Calculated properties

binary-encounter-Bethe (BEB) theory on G0W0 levels//ωB97X-D3(BJ) gives gaseous AlMe(NH2) (name: amido(methyl)aluminium) (remark: not checked against measurements) an electron-impact ionization rate coefficient (Maxwellian electrons, kT = 2 eV) of 6.4e-16 m³/s, an electron-impact ionization rate coefficient (Maxwellian electrons, kT = 3 eV) of 3.7e-15 m³/s, an electron-impact ionization rate coefficient (Maxwellian electrons, kT = 5 eV) of 1.9e-14 m³/s and an electron-impact ionization rate coefficient (Maxwellian electrons, kT = 10 eV) of 8.1e-14 m³/s.
(RPA+rSE)@PBEsol//r²SCAN+rVV10 gives the reaction H2O(g) → O(surface) + H2(g) on clean GaAs(110) surface after uptake of 2.2 O atoms/nm² (surface area of 1.35 nm² per cell) (remark: r2SCAN+rVV10 missed its lab check on metals; a rebuilt layer, which a real surface needn't reach) a mean reaction energy (from zero up to this coverage) of -0.37 eV.
LAK on r²SCAN geometries gives a Ga atom (bonded to 5 O; 3.87 Å from the defect) at an O vacancy with one H 2.5 Å away (charge -1; as H on metal; the missing O was bonded to 2 In and 2 Zn; the metals nearest to the vacant site are In at 1.7 Å, Zn at 1.8 Å, In at 2.1 Å, Zn at 2.3 Å and Ga at 3.4 Å) in underdense amorphous InGaZnO4 of density 5.24 g/cm³ (remark: such values missed their lab check; a learned potential made the glass; it may ionize in a larger cell; metals trap two of the electrons, and in HSE06 such forms are almost never as stable as charge +1) a quadrupole coupling C_Q of ⁷¹Ga of -18.0 MHz.
r²SCAN+rVV10//rev-vdW-DF2 predicts that the reaction Al(N(CH3)2)3Cl* → Al(N(CH3)2)2Cl* + N(CH3)2* on Al/Cu-terminated η2-CuAl(001) (axes b < c < a) (remark: this method puts whole depositions too far uphill) has a reaction energy (each species adsorbed separately) of 0.05 eV.
transition-state theory on rev-vdW-DF2//r²SCAN+rVV10 predicts that the etch step CCl4(g) → CCl3 (on 1 Ru) + Cl (on 1 Ru), where the CCl3 is held only through its Cl, with no bond from its C to the surface (CCl4 breaking its C-Cl bond) on RuO2 (110) surface, no adsorbates (surface area of 1.18 nm² per cell) (remark: not checked against measurements; its electronic state is in doubt; r2SCAN+rVV10's magnetism here may be an artefact) has a log10 of the rate constant of crossing the barrier in s⁻¹ (from the adsorbed state, 25 °C) of 8.4, a log10 of the rate constant of crossing the barrier in s⁻¹ (from the adsorbed state, 250 °C) of 10.4 and a log10 of the rate constant of crossing the barrier in s⁻¹ (from the adsorbed state, 600 °C) of 11.5.
PW6B95-D3(BJ)//ωB97X-D3(BJ) gives the exchange reaction Pt(CH2CHCH2)2(g) + Si2H6(g) → PtH(CH2CHCH2)(g) + CH2CHCH2SiH2SiH3(g) (remark: not checked against measurements) a reaction enthalpy at 298 K of 107.5 kJ/mol.
B3LYP-D4/C-PCM gives the first intermediate in the aqueous cleavage of the Si-O bond of Si(OH)2-O in the ring Si(OH)2O(SiH2O)3 (a cluster model of SiO2) by HF with HCl (3 further explicit waters, etchant at 1 mol/L, its parts already together, associative path; at this point: adduct) a Si-O distance (bond to the leaving group) of 1.651 Å, a Si-F distance (new bond) of 1.715 Å and an angle between the new bond and the bond to the leaving group of 93 degrees.
rev-vdW-DF2 predicts that SiI3OCH(CH3)2 adsorbed on Si/Ti-terminated Ti5Si3(0001) (remark: the program warned about an electronic state; an adsorbate has partly split) has a shortest bond from adsorbate O to surface Ti of 2.17 Å, a shortest bond from adsorbate Si to surface Si of 2.65 Å, a shortest bond from adsorbate Si to surface Ti of 2.74 Å, a shortest bond from adsorbate I to surface Ti of 2.74 Å, a shortest bond from adsorbate I to surface Si of 3.06 Å and a C-C bond length within the adsorbate of 1.51 Å.
r²SCAN+rVV10 predicts that a single tungsten adatom on Ta(110) whose surface layer is a quarter Ag (remark: the added element's arrangement is assumed) has an energy change on exchange with a surface atom of -2.971 eV.
HSE06 ΔSCF predicts that a Hf atom (bonded to 6 O at 2.00 to 2.27 Å; 3.1 Å from the defect's centre; 4.4 Å into the amorphous HfO2 from the interface) at an O vacancy (charge +2; 5.5 Å into the amorphous HfO2 from the interface) in a stack of amorphous HfO2 on amorphous In3GaZn2O8 (remark: atoms' shifts narrowly missed their lab check; one small model of the interface; includes a wider rearrangement of the stack; atoms move off their sites; the frozen core made Hf's shifts 21% too large in test molecules; not converged with the cell's size) has a core-level Hf 4f binding-energy shift (relative to the same atom without the defect) of 0.72 eV.
rev-vdW-DF2//r²SCAN+rVV10 gives a neutral N atom on Si's site in clean Si(001)-2×1 at an in-plane strain of +3.0% (A = 2.51 nm² per surface cell) (remark: r2SCAN+rVV10 missed its lab check; a bare dimer is flat rather than buckled in some state; includes a rearrangement of the surface; its electronic state is in doubt; on this stretched face a flat dimer may be lower) a segregation energy from the ninth atomic layer to the third atomic layer (between the dimer rows) (negative if favourable) of -0.04 eV.
DFT-PBEsol gives the H-decorated Σ9 (114)[1-10] symmetric tilt grain boundary in fcc Cu (number of solute atoms per unit GB area = 0.92 nm⁻²) (remark: the same calculation in r2SCAN missed its lab check; a lower structure may exist) a segregation energy from its most stable site in bulk Cu (negative if bound) (most stable site) of -0.11 eV.
r²SCAN+rVV10 gives monoclinic (P21/c) HfO2 with Sc on 12.5% of the cation sites and Mo on 6.25% of the cation sites (stress-free, one quasi-random Hf26Sc4Mo2O64 cell) a monoclinic angle of 99.2 degrees and a volume per cation site of 33.89 Å³.
DFT-HSE06 predicts that the vacancy–zinc complex (V_In–Zn_In) in bixbyite In2O3 (6-fold O-coordinated In site (mean distance 2.18 Å) and 6-fold O-coordinated In site (mean distance 2.19 Å), total magnetic moment 4 μB for q = +2 and 3 μB for q = +1) (remark: the same atoms are lower as another defect; the spin is unsure; the host also self-traps holes; from an extrapolated curve; such barriers missed their lab check, and real ones can be far lower) has a classical capture barrier from the configuration-coordinate curves (hole capture at charge +1) of 0.07 eV and a Marcus capture barrier (hole capture at charge +1) of 0.08 eV.
PBEsol ΔSCF on r²SCAN+rVV10 geometries predicts that a surface Zr atom (bonded to 6 O, and to Cl of the adsorbate; 1.4 Å below the adsorbate-free surface's top heavy atom) beside intact adsorbed SiH2Cl2 on bare m-ZrO2(-111) surface (adsorbate coverage of 0.75 per nm²) (remark: its lab check passed, but had no case like this; its calibration, in a metal, may not carry over; at best metastable, as a reacted form is lower; less sure for a transition metal in a compound) has a core-level Zr 3d5/2 binding energy (from the vacuum level of the adsorbate-free surface, calibrated to one measured line) of 186.51 eV.
DFT-r2SCAN gives He at a vacancy trap on the Ni sublattice of Ni2Al3 (space group P-3m1, no. 164) (He adjacent to 8 Al and 5 Ni) (remark: not checked against measurements; a site further from the vacancy may bind it more) a binding energy of interstitial He to the vacancy (positive if they attract, without zero-point energy) of 0.01 eV and a binding energy of interstitial He to the vacancy (positive if they attract, with zero-point energy) of 0.01 eV.
r²SCAN+rVV10 predicts that the etch step (*C)2(*CF)CF + HF(g) → (*C)2CF2 + *CHF (HF breaking the C-C dimer bond) on diamond(100)-(2×1), with one F on each dimer atom (1.01 nm² cell) (remark: not checked against measurements) has an adsorption energy before reaction (negative if bound) of -0.12 eV and a reaction energy (from the separated reactants to the product) of 5.40 eV.
DFT-HSE06 gives Ag on Ga's site in wurtzite GaN (space group P63mc) (charge -1, spin 1/2, about C3v symmetry, nucleus: Ag with 4 N at 2.14 to 2.20 Å, part of the defect, 2.14 Å from the atom with the most spin) (remark: transition-metal guests' couplings missed their lab check; the orbital term is left out, and may be large) a principal ¹⁰⁷Ag hyperfine value (smallest in size) of 28.2 MHz, a principal ¹⁰⁷Ag hyperfine value (middle in size) of 116 MHz, a principal ¹⁰⁷Ag hyperfine value (largest in size) of 116 MHz and a core-polarization part of the isotropic ¹⁰⁷Ag hyperfine coupling of 11.9 MHz.
rev-vdW-DF2 gives H2(ads) → 2 H(ads) on the Ru(0001) surface with a preadsorbed MeCp coverage of 2.5 nm⁻² (in-plane cell area 1.59 nm²) (remark: this method missed its lab check on clean surfaces' barriers) a reverse activation barrier from the separately adsorbed products of 0.84 eV and an energy of the transition state relative to the gas-phase reactant of -0.36 eV.
HSE06 on r²SCAN geometries predicts that an In atom (bonded to 6 O; 3.47 Å from the defect) at an O vacancy holding one H (charge -1; as H on metal; the missing O was bonded to 2 In and 1 Ga; nearest metals Ga at 1.9 Å, In at 2.3 Å, In at 2.5 Å, In at 3.6 Å and Ga at 3.7 Å) in amorphous In-Ga oxide (In:Ga = 1:1) (remark: such values missed their lab check, which had only other elements; a learned potential made the glass; it may ionize in a larger cell; metals trap two of the electrons, and in HSE06 such forms are almost never as stable as charge +1) has a quadrupole coupling C_Q of ¹¹⁵In of 199 MHz.
optB88-vdW//rev-vdW-DF2 predicts that cyclo[CCCH2CH2CCCHCH]* → cyclo[CCCH2CHCCCHCH]* + H* on Ir(100) (remark: not checked against measurements) has a reaction energy (each species adsorbed separately) of 0.00 eV.
LAK on r²SCAN geometries gives an O atom (bonded to 1 In and 2 Ga; 2.91 Å from the defect) at an O vacancy holding one H (charge +1; as H on metal; the missing O was bonded to 2 Ga and 1 Zn; nearest metals Ga at 1.8 Å, Ga at 1.9 Å, Zn at 2.2 Å, Ga at 2.9 Å and Zn at 3.4 Å) in amorphous phase of In-Ga-Zn-O with 1:3:2 cation stoichiometry (remark: such values missed their lab check; a learned potential made the glass) a quadrupole coupling C_Q of ¹⁷O of 4.29 MHz.
DFT-HSE06 predicts that the vacancy–tin complex (V_Si–Sn_Si) in quartz (SiO2) (space group P3_221, no. 154) (total spin moment of 1 μB in the -1 charge state and 0 μB in the -2 charge state, with a metastable structure in the -2 charge state) (remark: the same atoms are lower as another defect; it has rearranged away from the named sites; one vibration describes it poorly; such values missed their lab check) has a Huang Rhys factor (charge -1, from the geometry of charge -2) of 45, an effective phonon energy (charge -1, along the -1/-2 configuration coordinate) of 30 meV, a Huang Rhys factor (charge -2, from the geometry of charge -1) of 52, an effective phonon energy (charge -2, along the -1/-2 configuration coordinate) of 33 meV, an emission width at 0 K (electron capture at charge -1) of 0.51 eV and an emission width at 0 K (hole capture at charge -2) of 0.51 eV.
r²SCAN+rVV10 predicts that the etch step *NH2 + *NH → *N + NH3(g) (NH3 forming from NH2 and a neighbouring NH; once the site has reacted with 3 HBr) on bare β-Mo2N(001) (1.44 nm² cell) (remark: not checked against measurements; its electronic state is in doubt; other bonds change too; r2SCAN+rVV10's magnetism here may be an artefact; the surface is metastable, as it has a lower form) has a desorption energy of the gaseous product of 1.18 eV.
RPBE//r²SCAN+rVV10 gives the removal of one surface atom as H2O(g) on hydroxylated bixbyite Y2O3(111) slab with 3.1 OH_br per nm² plus 3.1 adsorbed HCl per nm² (surface area of 1.94 nm² per cell) (remark: not checked against measurements; a rebuilt layer, which a real surface needn't reach; an upper bound) a removal energy (at the easiest site found, with any ligands taken from the surface) of 0.42 eV.
HSE06 on r²SCAN geometries predicts that the recoil ejection of H from the surface of (100) face of Si0.5Ge0.5, 2×1 reconstructed and covered with one hydrogen per dimer atom, after gaining 2.4 HCl units per square nanometer (PKA: H with 1 H–Ge bond to the surface, depth from topmost atom: 1.84 Å, direction: outward normal, cell: 1.22 nm², temperature: 0 K) (remark: not checked against measurements) has a frozen-atom removal energy (to take neutral H far away with every atom frozen) of 3.15 eV.
r²SCAN on HSE06 geometries gives Ga on Ge's site next to Ga on Ge's site in rutile GeO2 (space group P42/mnm) (charge 0, spin 1, about Cs symmetry, nucleus: Ga with 6 O at 1.89 to 2.06 Å, part of the defect, 2.06 Å from the atom with the most spin) (remark: the isotropic part lacks core polarization; in a test radical the isotropic part was over 25% off the all-electron value) an isotropic ⁶⁹Ga hyperfine coupling a of -21.9 MHz and an axial ⁶⁹Ga hyperfine coupling b (A∥ = a + 2b) of 0.24 MHz.
harmonic transition-state theory on optB88-vdW//rev-vdW-DF2 gives the splitting of surface-bound SiCl2CH3 into surface-bound CH3 and SiCl2 on the Si-terminated (210) face of HfSi (b shortest, a longest) (remark: the same calculation in rev-vdW-DF2 missed its lab check on barriers) a log10 of the forward rate constant in s⁻¹ (200 °C) of -0.8, a log10 of the forward rate constant in s⁻¹ (300 °C) of 1.6, a log10 of the forward rate constant in s⁻¹ (400 °C) of 3.3 and a log10 of the backward rate constant in s⁻¹ (300 °C, per site at unit coverages) of 9.8.
transition-state theory on ωB97M-V//r²SCAN+rVV10 gives the reaction N-AlMe(OiPr)* + NH2 → N-Al(NH2)(OiPr)* + Me (ligand's substitution by a radical; following N-H* + AlMe2(OiPr) → N-AlMe(OiPr)* + CH4; the grafted Al is bonded to one N and one NH2 of the surface) on AlN(10-10) with adsorbed NH2 (one per top Al) and H (one per top N) (A = 0.93 nm² per surface cell) (remark: not checked against measurements) a log10 of the rate constant of crossing the barrier in s⁻¹ (from the adsorbed state, 300 °C) of 0.5 and a log10 of the rate constant of crossing the barrier in s⁻¹ (from the adsorbed state, 400 °C) of 2.2.
DFT-r2SCAN predicts that a Zn atom (bonded to 4 O; 3.86 Å from the defect) at an O vacancy holding one H (charge -1; as H on metal; the missing O was bonded to 1 In and 3 Zn; nearest metals Zn at 1.9 Å, Zn at 2.0 Å, Zn at 2.1 Å, In at 2.2 Å and Zn at 3.1 Å) in a-InZnO (In:Zn = 1:3) (remark: not checked against measurements; a learned potential made the glass; it may ionize in a larger cell; metals trap two of the electrons, and in HSE06 such forms are almost never as stable as charge +1; without the cell's charged background, about 0.2 eV higher per unit of positive charge; with the core hole its sign may differ) has an initial-state Zn 1s binding-energy shift (relative to its element's mean in the defect-free film) of -0.01 eV and an initial-state Zn 1s binding-energy shift (relative to the same atom without the defect) of 0.10 eV.
PBEsol + harmonic transition-state theory on rescaled r²SCAN geometries and vibrations gives argon interstitial migration in Ru2Al3 (space group I4/mmm, no. 139) (fastest in-plane direction within (001), 1 bar Ar, dilute limit, no compound formation) (remark: not checked against measurements; the small cell strains the interstitial, raising its energy; the small cell strains the saddle, raising its energy; a lower path may have been missed) a log10 of the permeability in atoms/(m s) (100 °C) of -134.7, a log10 of the permeability in atoms/(m s) (400 °C) of -68.0 and a log10 of the permeability in atoms/(m s) (800 °C) of -37.1.
HISS predicts that one Cl atom replacing one O atom in amorphous In-Ga-Zn oxide (In:Ga:Zn atomic ratio 4:2:3) (remark: a learned potential made the glass; not checked against measurements; some of its traps are shallow in r2SCAN, and may ionise in a larger cell) has a standard deviation over sites of the transition level (+1/-1) of 0.08 eV.